Computed values

| Formula | Space group | System | Functional | Nearest-neighbour Rh–Se distance, charge state +2 [Å] | Displacement of Rh from the lattice site in charge state +2 [Å] | Nearest-neighbour Rh–Se distance, charge state +1 [Å] | Displacement of Rh from the lattice site in charge state +1 [Å] | Nearest-neighbour Rh–Se distance, charge state 0 [Å] | Displacement of Rh from the lattice site in charge state 0 [Å] |
|---|---|---|---|---|---|---|---|---|---|
| ordered Mg₀.₂₅Zn₀.₇₅Se | P-43m, No. 215 | rhodium substitutional on magnesium, alloy with ordered site occupancies | DFT-HSE06 | 2.37 | 0.11 | 2.43 | 0.01 | 2.50 | 0.00 |